Si, complex formed by a Se substitutional and the Ni interstitial, charge +2, atom: Se with 1 Ni at 2.33 Å and 4 Si at 2.45 to 2.68 Å, part of the defect
functional: r2SCAN ΔSCF
remark: such values missed their lab check, which had only other elements; one k-point can split like atoms by about 0.3 eV
initial-state contribution to the Se 3d core-level shift relative to substitutional Se on the Si site in charge state 0: 0.99 eV